First-principles data

According to derived from the RPA on a second structure type (on r²SCAN's orbitals), LiCl (P63mc) has an absolute RPA energy difference from the rock-salt form of 5 meV per atom.

According to derived from the RPA on a second structure type (on r²SCAN's orbitals), zinc-blende GaSb (F-43m, no. 216) has an absolute RPA energy difference from the rock-salt form of 276 meV per atom.

According to derived from the RPA on a second structure type (on r²SCAN's orbitals), wurtzite MgTe (P63mc) has an absolute RPA energy difference from the rock-salt form of 50 meV per atom.

At the derived from the RPA on a second structure type (on r²SCAN's orbitals) level, wurtzite CdTe shows an absolute RPA energy difference from the rock-salt form of 160 meV per atom.

According to derived from the RPA on a second structure type (on r²SCAN's orbitals), wurtzite GaAs (P63mc) has an absolute RPA energy difference from the rock-salt form of 392 meV per atom.

According to derived from the RPA on a second structure type (on r²SCAN's orbitals), InBi (F-43m) has an absolute RPA energy difference from the rock-salt form of 37 meV per atom.